First-principles data

r2SCAN+rVV10 run on a-SiO₂ slab with 4.1 surface OH per nm², reaction O-H* + Si(OH)(OtBu)3 → O-Si(OtBu)3* + H2O (Si(OH)(OtBu)3 = tris(tert-butoxy)(hydroxy)silane), 1.45 nm² supercell (remark: one patch of a glass that a learned potential made; the slab has a lower form) finished: Si-O distance of the bond formed in the reaction, in the product geometry = 1.63 Å
r2SCAN+rVV10 run on Si(111):F with one F per top Si, etch step (*Si)3SiF + H2O(g) + H2O(g) → (*Si)3Si(OH) + HF(g) + H2O(g) (H2O replacing F, with a second H2O as the proton's relay), 1.15 nm² surface cell finished: product-state length of the new Si-O bond = 1.64 Å
r2SCAN+rVV10 run on hydroxylated (0001) surface of α-Al₂O₃ with a bridging OH density of 15.3 nm⁻², reaction O-H* + Si(OEt)4 → O-Si(OEt)3* + EtOH (first ligand exchange), 1.37 nm² surface cell finished: Si–O distance for the bond formed in the reaction, in the product = 1.60 Å